compound; space group; system; theory; remark; density of states within about 0.2 eV of the Fermi level [states/eV per atom]
orthorhombic HfN3TiZr(0 1 0) slab; Imm2; film 9.0 angstroms in thickness; PBE; doubtful; 0.459
tetragonal Ge2LaPd2; I4/mmm; -; r2SCAN; -; 0.516
NiAs-type NiS(10-10) slab; -; film 6.0 angstroms in thickness; PBE; -; 0.647
hexagonal AgLi2P(0001) slab; P63/mmc; film 19.0 angstroms in thickness; revPBE; -; 0.071
hexagonal C8Cs(10-10) slab; P6/mmm; film 17.2 angstroms in thickness; PBEsol; -; 0.403
orthorhombic Si2VZr; Pmn21; -; PBE; -; 0.654
orthorhombic Ga(0 1 0) slab; Cmce; film 3.8 angstroms in thickness; r2SCAN+D3(BJ); doubtful; 0.385
orthorhombic GeNi2Si(1 1 0) slab; Pmm2; film 9.1 angstroms in thickness; PBEsol; -; 0.285